DFT results

RbBiTe₂ (R-3m) / LDA (VWN) / hole mass (harmonic mean over directions): 0.799 m_e